GGA-PBE predicts that a (1 0 0)-oriented surface of ordered Hf0.5Zr0.5C (P4/nmm, #129) (d_slab = 9.8 Å) (remark: doubtful: it includes the strain energy of another functional's geometry) has a surface energy of 3.5 J/m2.
AM05 predicts that the (010) surface of NiSi (Pmmn) (4.9 Å film) has a surface energy of 2.2 J/m2.